DFT results

rSCAN predicts that Li2Pt (space group P63/mmc) has a density of states within about 0.2 eV of the Fermi energy of 0.130 states/eV per atom.